## wurtzite ZnS with Ca on 33.3% of the cation sites, stress-free, one quasi-random Zn32Ca16S48 cell
HSE06 results
remark: not checked against measurements
static permittivity perpendicular to c (at fixed strain): 8.44
static permittivity along c (at fixed strain): 10.30
optical permittivity perpendicular to c: 4.52
optical permittivity along c: 4.61

## Sr-doped wurtzite Zn0.67Mg0.33O with Sr on 16.7% of cation sites, zero pressure, one Zn24Mg16Sr8O48 SQS
r²SCAN results
remark: not checked against measurements
static permittivity perpendicular to c (at fixed strain): 8.16
static permittivity along c (at fixed strain): 9.04